At the LDA level, orthorhombic ordered BaSn1.5Ge0.5 (Imm2, No. 44) shows a density of states within about 0.2 eV of the Fermi level of 0.481 states/eV per atom.

At the PBEsol level, cubic PtW3 (Pm-3n, No. 223) shows a density of states within about 0.2 eV of the Fermi level of 0.869 states/eV per atom.

At the optB88-vdW level, orthorhombic V2NbGe6 (C222, No. 21) (-0.75% biaxial strain in the (010) plane) shows a density of states within about 0.2 eV of the Fermi level of 0.551 states/eV per atom.

According to r2SCAN-L, tetragonal Pt3LuGe (P4mm, No. 99) has a density of states within about 0.2 eV of the Fermi level of 0.362 states/eV per atom.

According to r²SCAN, monoclinic Zn2Ag3CuSr4 (Cm, No. 8) (+1% biaxial strain in the (001) plane) has a density of states within about 0.2 eV of the Fermi level of 0.478 states/eV per atom, an energy relative to the unstrained cell of 1.286 meV/atom and a mean in-plane stress, positive in tension of 0.711 GPa.

At the r²SCAN level, Zr4SiCdC2 (P-6m2) shows a density of states within about 0.2 eV of the Fermi level of 0.446 states/eV per atom.

According to HSE06, anti-ThCr2Si2-type BiGd2O2 (+4.5% shear strain between [001] and [100]) has a density of states within about 0.2 eV of the Fermi level of 0.107 states/eV per atom, a spin polarisation near the Fermi level of -1.47 %, a largest spin moment on one atom of 6.931 μB, an energy relative to the unstrained cell of 2.991 meV/atom and a shear stress of 1.020 GPa.

At the optB86b-vdW level, A15 V3Si (-0.75% uniaxial strain along [111]) shows a density of states within about 0.2 eV of the Fermi level of 1.550 states/eV per atom.

According to rVV10, Co3AgAl4 (P3m1) has a density of states within about 0.2 eV of the Fermi level of 0.835 states/eV per atom, a spin polarisation near the Fermi level of -39.71 %, a shear modulus (Hill average) of 37.39 GPa, a Young's modulus (Hill average) of 101.3 GPa, an elastic constant C11 of 169.5 GPa and an elastic constant C12 of 108.0 GPa.

At the PBEsol level, FePt2Ga (I4/mmm) (-1% uniaxial strain along [001]) shows a density of states within about 0.2 eV of the Fermi level of 0.836 states/eV per atom, a mean Fermi velocity of 2.876 10⁵ m/s, a spin polarisation near the Fermi level of -71.82 %, a largest spin moment on one atom of 2.885 μB, a magnetocrystalline anisotropy (positive for an easy axis) of -0.661 meV/atom and a magnetocrystalline anisotropy per volume (positive for an easy axis) of -7.620 MJ/m³.

At the HSE12s level, trigonal Bi2Zn2Ba (P-3m1, No. 164) shows a density of states within about 0.2 eV of the Fermi level of 0.041 states/eV per atom.

According to LDA, tetragonal W7Al (P4/mmm, No. 123) has a density of states within about 0.2 eV of the Fermi level of 0.587 states/eV per atom.

At the PBEsol level, tetragonal ordered Pd4Se0.5S0.5 (P-4, No. 81) (+1.6% uniaxial strain along [100]) shows a density of states within about 0.2 eV of the Fermi level of 0.489 states/eV per atom, an energy relative to the unstrained cell of 1.642 meV/atom and a uniaxial stress, positive in tension of 2.175 GPa.

According to r²SCAN, tetragonal Au4Zr (I4/m, No. 87) (+2% biaxial strain in the (001) plane) has a density of states within about 0.2 eV of the Fermi level of 0.335 states/eV per atom, an energy relative to the unstrained cell of 3.971 meV/atom and a mean in-plane stress, positive in tension of 1.518 GPa.

According to TASK, tetragonal Mo8Ta (I4/mmm, No. 139) (remark: doubtful: the k-mesh, or the interpolation on it, may be too coarse) has a density of states within about 0.2 eV of the Fermi level of 0.499 states/eV per atom.

At the AM05 level, hexagonal Zr2SiC (P6_3/mmc, No. 194) shows a density of states within about 0.2 eV of the Fermi level of 0.357 states/eV per atom.